formula	method	remark	relative energy of substitutional Ru, referenced to the most stable Ru state there [eV]	ΔE(Ru_Cu–V_Cu) vs. the lowest-energy Ru configuration there [eV]
bulk diffusion of Ru in Cu	rev-vdW-DF2	the same calculation in r2SCAN missed its lab check	0.00	1.09